Computed values

formula	symmetry	system	functional	remark	result
InMo$_3$Se$_6$	P$\bar{6}$2m	-	r2SCAN	-	density 5.94 g cm⁻³; decomposition energy (negative if stable) 127 meV/atom; cohesive energy per atom 4.02 eV per atom; density of states at the Fermi level 0.54 per eV per atom
YAl$_7$N$_8$	P3m1	-	r²SCAN, for one domain at 0 K	-	absolute value of the piezoelectric charge constant d$_{33}$ along the c axis 6.5 pC/N
CuAuAl2O4	P-6m2	temperature: 300	Boltzmann equation in PET-MAD, on a structure that the potential relaxed and DFT didn't	-	MLIP-BTE ⟨κ$_{lat}$⟩ at 300 K 35.27 W m⁻¹ K⁻¹; κ$_{ph}$ at 300 K along the most thermally conductive direction, from the BTE using a machine learning potential (MLP) 41.07 W m⁻¹ K⁻¹; lattice thermal conductivity along the least conductive direction at 300 K (BTE, machine-learned potential) 23.68 W m⁻¹ K⁻¹; κ$_L$ anisotropy (max/min) at 300 K from the phonon BTE with an ML potential 1.73; average isotopically pure lattice thermal conductivity at 300 K (BTE, machine-learning potential) 35.76 W m⁻¹ K⁻¹; mean ratio of phonon linewidth to phonon frequency at 300 K from the Boltzmann equation with MLIP force constants 1.08 %
ZnGaAs3	Pnn2	(011) surface	r2SCAN	may be polar	surface energy γ 0.7 J/m2
SbSe2	P-3m1	-	r²SCAN+rVV10	-	bulk modulus B$_0$ 32 GPa
Sn$_2$SbAs$_3$	P$\bar{3}$m1	-	r²SCAN+rVV10	-	degree of current spin polarization (negative when minority-spin dominated) 0.00 %; r.m.s. velocity on the Fermi surface 12.65 10⁵ m/s; lowest plasma frequency ω$_p$ along any direction 8.29 eV; resistivity × mean free path (ρλ) 9.3 10⁻¹⁶ Ω m²; minimum ρλ over the transport axes 9.2 10⁻¹⁶ Ω m²; ρ$_{0λ}$ along the worst transport axis 9.3 10⁻¹⁶ Ω m²
TaPdPt$_2$(100) slab	P2$_1$/m	-	r2SCAN	-	work function φ 5.0 eV
Mg$_2$HfB$_6$	P6/mmm	-	r²SCAN+rVV10	-	formation enthalpy -0.5 eV per atom
NiGe$_3$P$_4$	I$\bar{4}$2m	-	r2SCAN	-	density 4.41 g cm⁻³; decomposition energy (negative if stable) 7 meV/atom; cohesive energy per atom 3.90 eV per atom; density of states at the Fermi level 0.01 per eV per atom
ZnGa$_2$GeP$_4$	I$\bar{4}$2m	-	HSE06	-	computed E$_g$^dir 2.14 eV
K7NaNb8O16F16	Pm	-	r²SCANh	-	optical permittivity ε$_{opt}$ 3.06; frequency of the lowest Γ-point optical mode -34 1/cm; highest optical phonon frequency for q → 0 including the nonanalytic term 976 1/cm
SiSF$_8$(102) slab	P$\bar{4}$	-	r²SCAN+rVV10	-	surface energy γ 0.1 J/m2